H7 Mg3 Re1 (P63/mmc, #194), (11-20) slab, outermost layer a half layer of H, subsurface Mg3ReH3 by r2SCAN → γ_surf 0.6 J m-2
CsOH·2H2O (Pca21, #29), (110) slab, outermost layer 2 H (out of OH2), subsurface OH3 (out of O2H4), a half layer of H, OH (out of O2H4), O (out of OH2) and OH by r2SCAN → γ_surf 0.2 J m-2
Cr1 F6 Mo1 (R-3, #148), (11-20) slab, outermost layer F, subsurface F and F by r²SCAN+U → γ_surf 1.2 J m-2
hcp gold, (0001) slab, outermost layer Au, subsurface Au by r2SCAN → γ_surf 0.8 J m-2; vs measured: Au (Fm-3m): mean surface energy 1.39 J/m² (at the melting point)
iodine oxide trifluoride (P212121, #19), (011) slab, outermost layer F, subsurface F and F by r²SCAN+rVV10 → γ_surf 0.2 J m-2
As2 Ba3 Cr2 O5 Sc2 (I4/mmm, #139), (103) slab, outermost layer a half layer of Ba, subsurface As by r2SCAN → γ_surf 0.9 J m-2
Ca1 Mg1 Pt2 Si2 (P-3m1, #164), (10-11) slab, outermost layer a half layer of Mg, subsurface Pt by r2SCAN → γ_surf 1.2 J m-2
As1 In1 S3 (Pnma, #62), (001) slab, outermost layer S, subsurface As by r²SCAN+rVV10 → γ_surf 0.2 J m-2
La2NiAgZn (P21/m), (100) surface, ending in Zn over Ag by r2SCAN → γ_surf 0.8 J m-2
In1 Ru2 Y6 (Immm, #71), (011) slab, outermost layer a half layer of In, subsurface Y by r2SCAN → γ_surf 1.2 J m-2
SrW2O6 (C2/m), (021) surface, ending in O over O and W by r²SCAN+U → γ_surf 0.7 J m-2
Co2 Nb1 Sn1 (Fm-3m, #225), (111) slab, outermost layer a half layer of Sn, subsurface Co by r2SCAN → γ_surf 2.0 J m-2
PaCl5 (C2/c), (010) surface, ending in Cl over 2 Cl by r²SCAN+rVV10 → γ_surf 0.1 J m-2
tetragonal strontium iron molybdate (I4/m, #87), (001) slab, outermost layer a half layer of Sr2O2, subsurface FeMoO4 by r2SCAN → γ_surf 1.2 J m-2
Fe2Mo3O12 (Pbcn), (100) surface, ending in O over O and MoO by r²SCAN+U → γ_surf 0.3 J m-2
In2SeS2 (I41md), (100) surface, ending in half a plane of S over In by r²SCAN+rVV10 → γ_surf 0.6 J m-2
La2 O11 Te4 (C2/c, #15), (201) slab, outermost layer O, subsurface Te by r2SCAN → γ_surf 0.5 J m-2
La3 Mn4 Sn4 (Immm, #71), (011) slab, outermost layer La, subsurface Mn, Sn, Sn and Mn by r2SCAN → γ_surf 0.9 J m-2
Co1 Dy2 Ge2 (C2/m, #12), (001) slab, outermost layer Dy, subsurface Ge by r2SCAN → γ_surf 1.2 J m-2
B2 Be2 Ca1 F1 K1 O6 (P-31c, #163), (11-20) slab, outermost layer O, subsurface O and O by r2SCAN → γ_surf 1.1 J m-2
Co1 Mg5 O6 (C2/m, #12), (10-1) slab, outermost layer Co1 Mg5 O6, subsurface Co1 Mg5 O6 by r²SCAN+U → γ_surf 1.1 J m-2
DyP5 (P21/m), (10-1) surface, ending in 2 P over DyP2 by r2SCAN → γ_surf 0.9 J m-2
Al13 La16 (P-62m, #189), (10-10) slab, outermost layer Al, subsurface 2 La by r2SCAN → γ_surf 0.9 J m-2
S4 Sc3 (C2/m, #12), (201) slab, outermost layer S, subsurface Sc by r2SCAN → γ_surf 0.6 J m-2